single H substituting for one O in amorphous In–Zn oxide of composition In:Zn = 1:2, charge +1, with H bonded to In at 1.84 Å, Zn at 1.87 Å, and 2.45 Å from the nearest O | r2SCAN (remark: a learned potential made the glass; this method's wavenumbers just missed their lab check) | ω_max of H (harmonic): 1481 cm⁻¹ | QB(H): -0.45 e
the gas-phase dissociation MoCl3(NH2)⁻ → MoCl2(NH2)⁻ + Cl | ωB97M-V//ωB97X-D3(BJ) (remark: not checked against measurements) | ΔE_diss(0 K): 4.26 eV
the gas-phase dissociation SnCl(OH)2⁻ → SnCl(OH)⁻ + OH | ωB97M-V//ωB97X-D3(BJ) (remark: not checked against measurements) | ΔE_diss(0 K): 4.15 eV
the gas-phase dissociation AuCl(N2) → Au(N2) + Cl | PBE0-D3(BJ)//ωB97X-D3(BJ) (remark: not checked against measurements; a ligand is only loosely held, with no true bond) | bond dissociation energy at 0 K: 4.16 eV
3C-SiC, Nb_Si center, charge +1, no free-carrier scattering, 1e20 defects/cm³ | r2SCAN + T-matrix and Boltzmann transport (remark: this method missed its lab check on dopants that give free carriers; the defect's scattering is probably a little low; may not be converged in the phonon mesh) | phonon heat conductivity at a temperature of 200 K: 291 W/m·K | phonon heat conductivity at a temperature of 400 K: 169 W/m·K | phonon heat conductivity at a temperature of 600 K: 121 W/m·K
Pca2₁ HfO₂ with 6.25% Nd on cation sites, compensated by vacancies on 1.56% of O sites, (001) film at +2% biaxial strain, one quasi-random Hf30Nd2O63 cell, single domain, axis 1 the long one and 3 along the polarization as counted from fluorite | r2SCAN+rVV10 (remark: not checked against measurements) | piezoelectric charge constant d33,f of a clamped film, perpendicular to the film plane: -6.24 pm/V
surface decomposition of WOF₄* to WF₄* + O* on the Si termination of tetragonal-phase WSi₂(112) | harmonic transition-state theory on r2SCAN+rVV10//rev-vdW-DF2 (remark: the same calculation in rev-vdW-DF2 missed its lab check on barriers; a lower path, on which other bonds change too, may exist; only an estimate, as no saddle converged) | log10 of the rate constant of the forward reaction in s⁻¹ at 200 °C: -2.1 | log10 of the rate constant of the forward reaction in s⁻¹ at 300 °C: 0.3 | log10 of the rate constant of the forward reaction in s⁻¹ at 400 °C: 2.0 | common logarithm of the reaction probability per molecule striking the surface from the gas at 300 °C: -10.8
zinc-blende BP [F-43m], interstitial Si, charge +2, no free-carrier scattering, 1e20 defects/cm³ | r2SCAN + T-matrix and Boltzmann transport (remark: this method missed its lab check on dopants that give free carriers) | phonon heat conductivity at a temperature of 200 K: 325 W/m·K | phonon heat conductivity at a temperature of 400 K: 146 W/m·K | phonon heat conductivity at a temperature of 600 K: 103 W/m·K
Cl on O's site in amorphous In-Ga-Zn oxide (In:Ga:Zn = 3:2:1), at an O site originally bonded to Ga at 1.97 Å, In at 2.12 Å, In at 2.19 Å, In at 2.22 Å | DD-PBE0 (remark: a learned potential made the glass; not checked against measurements; one site in one model) | incorporation energy of ½Cl₂ into the O vacancy (initial charge 0, final charge +1, Fermi energy at the CBM, negative if exothermic): -1.33 eV | incorporation energy of ½Cl₂ into the O vacancy (initial charge +2, final charge +1, Fermi energy at the CBM, negative if exothermic): -1.88 eV
Ge-substituted Hf₀.₅Zr₀.₅O₂ (monoclinic, P21/c) with a Ge cation fraction of 6.25%, clamped to the polar phase's (001) plane at -2% biaxial strain, in its own lowest orientation, one quasi-random Hf15Zr15Ge2O64 cell | r2SCAN+rVV10 | effective coordination number (ECN) of O: 3.3 | average length of bonds to O: 2.099 angstrom
clean C54-TiSi₂(001), surface Ti atom (bonded to 6 Si, and to N of the adsorbate; 0.1 Å below the adsorbate-free surface's top heavy atom) beside intact adsorbed N2, coverage 0.64 per nm² | PBEsol ΔSCF on r2SCAN+rVV10 geometries (remark: its lab check passed, but had no case like this; the thin slab distorts; the surface is metastable, as it has a lower form; a bond of the surface opens) | EB(Ti 2p3/2) − EB(substrate Ti 2p3/2): 0.43 eV
amorphous In2O3, In atom (bonded to 5 O at 2.04 to 2.22 Å), defect-free, quenched sample 2 | HSE06 on r2SCAN geometries (remark: such values missed their lab check, which had only other elements; a learned potential made the glass) | indium-115 quadrupolar coupling C_Q: -198 MHz
wurtzite ZnO [P63mc], Mn on Zn's site, charge +2, spin 3/2, about Cs symmetry, nucleus: O with 1 Mn at 1.77 Å and 3 Zn at 2.13 to 2.15 Å, 1.77 Å from the atom with the most spin | PBEsol on HSE06 geometries | isotropic part of the ¹⁷O hyperfine tensor: -2.70 MHz | ¹⁷O anisotropic hfi parameter (A∥ − a)/2: 5.10 MHz | eQV_zz/h at the ¹⁷O nucleus: -3.72 MHz | spin-up minus spin-down electron count in the atom's Voronoi cell: 0.058 electrons
CH₃CN(ads) → CH₂CN(ads) + H(ads) on Si-terminated CoSi₂(111) | rev-vdW-DF2 (remark: not checked against measurements) | ΔE_rxn (species adsorbed separately): 0.53 eV
ZrF₄⁻ + AsH₃ channel of dissociative attachment to ZrF₄(AsH₃) in the gas phase | PBE0-D3(BJ)//ωB97X-D3(BJ) (remark: not checked against measurements) | thermodynamic threshold (T = 0 K): -0.27 eV
subsurface interstitial N under the Si-terminated MnP-type RhSi(011) surface, axes b < a < c, 1.3 N atoms/nm², most stable site 2.15 to 4.3 Å deep | rev-vdW-DF2 (remark: this method missed its lab check on pure metals; a whole plane shifted sideways, so it may depend on the slab's size) | absorption energy of N relative to NH₃(g) − 3/2 H₂(g) (negative = exothermic): 2.87 eV | energy relative to the N adatom: 1.39 eV